Computed values

Rb2N2O3SeS2 [#6] was studied in DFT (PBEsol), where its ΔH_f equals -0.51 eV per atom. Li2AgCd [F-43m] was studied in r2SCAN+D3(BJ) (remark: doubtful: it includes the strain energy of another functional's geometry), where its ΔH_f equals -0.24 eV per atom. SnHfO3 [#148] was studied in SevenNet-0 (machine-learned potential) (remark: doubtful: it includes the strain energy of another functional's geometry), where its ΔH_f equals -2.61 eV per atom. Within DFT (PBE), Bi2ZnS4 [I-42d] is found to have a ΔH_f of -0.42 eV per atom. ordered Mg0.2Zn0.8O [#82] was studied in DFT (PBEsol), where its ΔH_f equals -1.70 eV per atom. theta-tantalum nitride was studied in DFT (PBEsol), where its ΔH_f equals -1.36 eV per atom. In the lab, TaN (hexagonal) shows a formation enthalpy of -251 kJ/mol, or -1.3 eV/atom (298 K). Within PBE+D3(BJ), a sheet of Zr2Se3S [Cm] (1 layer) is found to have a ΔH_f of -1.33 eV per atom. Mn3Pd3SiGe2 [P-62m] was studied in DFT-LDA, where its ΔH_f equals -0.25 eV per atom. Within MACE-MPA-0 (machine-learned potential), Fe2Ni3 [#71] is found to have a ΔH_f of -0.05 eV per atom. Ni2AsI [#187] was studied in DFT (PBE), where its ΔH_f equals 0.01 eV per atom. Within SCAN, Nb6AlAu [#200] (remark: doubtful: it includes the strain energy of another functional's geometry) is found to have a ΔH_f of -0.25 eV per atom. Sn3SiGeC3 [#156] was studied in PET-OMat-S (machine-learned potential), where its ΔH_f equals 0.44 eV per atom.